Crystal	Case	Method	Remark	Result
aqueous Si–N bond cleavage by HF at a Si(OH)-NH corner site of the Si4(NH)6 cage model of silicon nitride (other corners H-terminated)	extra explicit waters: 3, etchant: 1 M, mechanism: associative	PBE0-D3(BJ)/SMD//B3LYP-D4	this method missed its lab check	Gibbs energy of the reactant complex relative to the separated reactants (25 °C) -11.6 kJ/mol; Gibbs energy of the first transition state relative to the separated reactants (Si-F forms, 25 °C) 13.7 kJ/mol; Gibbs energy of the intermediate relative to the separated reactants (adduct, 25 °C) -44.7 kJ/mol; Gibbs energy of the second transition state relative to the separated reactants (Si-N breaks, 25 °C) -40.2 kJ/mol; Gibbs energy of the product complex relative to the separated reactants (25 °C) -110.6 kJ/mol
the aqueous cleavage of the Si-Br bond of Si(SiH3)3-Br (a cluster model of silicon after a halogen's etch) by water (helped by NH3)	3 further explicit waters, etchant at 1 mol/L, direct path with no adduct	LC-ωPBE-D3(BJ)/SMD//B3LYP-D4	this method missed its lab check	Gibbs energy of the reactant complex relative to the separated reactants (25 °C) 30.5 kJ/mol; Gibbs energy of the product complex relative to the separated reactants (25 °C) -43.6 kJ/mol
aqueous Si–N bond cleavage in Si(NHSiH3)3-NH2 (Si3N4 cluster model) by H2O with the assistance of H3PO4	extra explicit waters: 3, etchant: 1 M, mechanism: associative	r²SCAN-D4/SMD//B3LYP-D4	this method missed its lab check	Gibbs energy of the reactant complex relative to the separated reactants (25 °C) -11.8 kJ/mol; Gibbs energy of the first transition state relative to the separated reactants (Si-O forms, 25 °C) 26.3 kJ/mol; Gibbs energy of the first intermediate relative to the separated reactants (adduct, 25 °C) -21.1 kJ/mol; Gibbs energy of the second transition state relative to the separated reactants (2 H transfers, 25 °C) -2.8 kJ/mol; Gibbs energy of the second intermediate relative to the separated reactants (adduct, 25 °C) -29.4 kJ/mol; Gibbs energy of the third transition state relative to the separated reactants (Si-O forms, 25 °C) 19.1 kJ/mol
the aqueous cleavage of the Ge-Ge bond of GeF3-GeH3 (a cluster model of germanium) by OH⁻	3 further explicit waters, etchant at 1 mol/L, associative path	ωB97M-V/C-PCM//B3LYP-D4	this method missed its lab check	Gibbs energy of the reactant complex relative to the separated reactants (25 °C) 41.6 kJ/mol; Gibbs energy of the intermediate relative to the separated reactants (adduct, 25 °C) -79.6 kJ/mol; Gibbs energy of the second transition state relative to the separated reactants (Ge-O forms, Ge-Ge breaks and H transfer, 25 °C) 48.6 kJ/mol; Gibbs energy of the product complex relative to the separated reactants (25 °C) -93.5 kJ/mol